Computed values

compound; space group; case; theory; remark; result
ZnInGaO4; R3m; Pt on Ga's site; HSE; -; "closest platinum–oxygen distance, charge state -1 2.00 Å; platinum displacement from the lattice site in the -1 charge state 0.49 Å"
β-Ga2O3; C2/m; interstitial Pt; DD-RSH-CAM; this charge state isn't settled; "closest platinum–oxygen distance, charge state +5 1.91 Å; closest platinum–oxygen distance, charge state +4 1.96 Å; closest platinum–oxygen distance, charge state +2 1.94 Å; closest platinum–oxygen distance, charge state 0 1.95 Å"